Simulation summary

- RbFeIrAs2 (I-4m2): r2SCAN meta-GGA nearest-neighbour Fe–As distance 2.42 Å, nearest-neighbour Ir–As distance 2.42 Å, nearest-neighbour Rb–As distance 3.55 Å
- Zr10GeSb6 (P-31m, #162): r2SCAN meta-GGA intraband plasma frequency 2.25 eV, vF,rms 2.63 ×10⁵ m/s, ρ·λ 29.9 ×10⁻¹⁶ Ω m², plasma frequency along the direction where it is lowest 1.95 eV, maximum plasma frequency 2.75 eV, ρ × λ (best axis) 21.8 ×10⁻¹⁶ Ω m²
- Mo4CoK4O15 (P-1, #2): HSE06 hybrid DFT maximum absolute local magnetic moment on Co (atomic-sphere integration) 2.63 μ_B
- TiBi2O5 (Cmcm, #63): HSE06 hybrid DFT calculated Eg (direct) 2.89 eV, calculated Eg^SOC 2.58 eV, calculated lowest direct bandgap including spin-orbit interaction 2.75 eV
- PuNa2K3O6 (C2/m, #12): r2SCAN shifted to the HSE06 gap n∞ 1.91, clamped-ion dielectric permittivity ε(∞) 3.63, refractive index at a wavelength of 589 nm 1.98, double refraction at long wavelengths 0.009, double refraction for 589 nm light 0.008, νd 14
- BaAgPuSe3 (Cmcm): r2SCAN+rVV10 occupation n_4d per Ag atom 9.7, occupied Ag 4d band center relative to the valence band maximum -4.77 eV, occupation n_5p per Ba atom 6.0, occupied Ba 5p band center relative to the valence band maximum -13.67 eV, occupation n_6d per Pu atom 2.2, occupation n_5f per Pu atom 5.4
- Rh5Mn3B2 (P4/mbm, #127): r2SCAN meta-GGA average atomic basin volume of manganese from Bader analysis 10.8 Å³, average atomic basin volume of rhodium from Bader analysis 16.1 Å³, average atomic basin volume of boron from Bader analysis 6.7 Å³
- Ge3BrCl5 (C2/m, #12): r2SCAN+rVV10 energy above the convex hull 79 meV per atom, cohesive energy (E_coh) 3.06 eV/atom, density 3.21 g/cm³
- BaCu2(AsO4)2 (P21/c): r2SCAN meta-GGA bulk modulus K 59 GPa
- Ru3MgSc4 (P4/mmm, #123): r2SCAN meta-GGA volume 17.5 A^3/atom
- C12H8Cl5NO (P-1): r2SCAN+rVV10 effective electron mass at 10° to the a direction 5.4 mₑ, electron m* at 10° relative to [01−1] 9.4 mₑ, electron m* at 23° relative to [111] 14 mₑ
- Y6GeTe3Se2 (C2/m, #12): r2SCAN+rVV10 (remark: metallic, and in good metals electrons carry most of the heat) B/G 1.68, longitudinal sound velocity vL 4.66 km/s, transverse acoustic velocity 2.68 km/s, average elastic wave velocity vm 2.98 km/s, Debye temperature TD 297 K, κL,min 0.63 W m-1 K-1